rev-vdW-DF2 run on GeMg₂Se₃ (P3̄m1), (112̄0) surface plane, 5.9 Å thick (remark: doubtful: it includes the strain energy of another functional's geometry) finished: surface energy σ = 0.88 J m-2
PBE run on NiLaSi (I4₁md), (100) surface plane, 10.5 Å thick finished: surface energy σ = 1.27 J m-2
r2SCAN run on B1 NaBr, (001) surface plane, 5.9 Å thick (remark: doubtful: it includes the strain energy of another functional's geometry) finished: surface energy σ = 0.16 J m-2; vs measured: surface energy = 0.178 J/m² ((001) face, extrapolated to 0 K, cleavage or contact angle)
LDA run on ReSTe (F4̄3m), (001) surface plane, 15.0 Å thick (remark: doubtful: it includes the strain energy of another functional's geometry) finished: surface energy σ = 0.83 J m-2
PBE run on AlAgLi₂ (F4̄3m), (110) surface plane, 8.8 Å thick (remark: doubtful: it includes the strain energy of another functional's geometry) finished: surface energy σ = 0.87 J m-2
PBEsol run on B₂NP (R3m), (112̄0) surface plane, 8.7 Å thick (remark: doubtful: it includes the strain energy of another functional's geometry) finished: surface energy σ = 0.64 J m-2
PBE run on AlN, (112̄0) surface plane, 9.4 Å thick finished: surface energy σ = 2.21 J m-2
LDA run on InBP₂ (R3m), (112̄0) surface plane, 9.1 Å thick (remark: doubtful: it includes the strain energy of another functional's geometry) finished: surface energy σ = 0.30 J m-2